First-principles data

InRb$_{2}$BrCl$_{2}$ (space group P4/nmm, tetragonal) by optB86b-vdW -> V/N 35.4 A^3/atom
HgGa4As4Se (space group R3m) by r2SCAN+rVV10 -> V/N 23.6 A^3/atom
LiAsF6 (space group R-3) by r2SCAN+rVV10 -> V/N 11.0 A^3/atom
intermetallic HfBe (space group Cmcm, orthorhombic) by DFT (r2SCAN) -> V/N 15.5 A^3/atom